DFT results

## pair of neighbouring C_Se substitutional defects in the same plane of a free-standing 2H-WSe2 monolayer
r2SCAN+rVV10 results
remark: not checked against measurements
formation energy when neutral (from graphite and solid Se): 6.18 eV

## free-standing 2H-MoSe2 monolayer with C replacing one Se atom and a neighbouring Se atom missing from the same plane
r2SCAN+rVV10 results
remark: not checked against measurements
formation energy when neutral (from graphite and solid Se): 6.19 eV

## manganese adatom on a free-standing trigonal-prismatic (2H) MoS2 monolayer
rev-vdW-DF2 results
remark: its spin or shape changed in this method; not checked against measurements
charge-neutral formation energy, α-Mn reference: 3.02 eV

## substitutional phosphorus on the sulfur sublattice of an unsupported 2H-WS2 monolayer at 4% tensile biaxial strain
rev-vdW-DF2 results
remark: a lower bound, as the guest's own compounds aren't counted; not checked against measurements
neutral formation energy, W-rich, with P from black P: 0.51 eV
neutral formation energy, S-rich, with P from black P: 1.68 eV

## vanadium on Mo's site beside O on Te's site in free-standing monolayer 2H-MoTe2
r2SCAN+rVV10 results
remark: a lower bound, as the guest's own compounds aren't counted; not checked against measurements
E_f(X⁰) under Mo-rich conditions (μ_V from bulk bcc V, μ_O from gas-phase O2): -2.40 eV
E_f(X⁰) under Te-rich conditions (μ_V from bulk bcc V, μ_O from gas-phase O2): -2.73 eV

## F on S's site in free-standing monolayer GeS (puckered)
rev-vdW-DF2 results
remark: not checked against measurements
zero-charge formation energy from gaseous F2 and α-S: -1.21 eV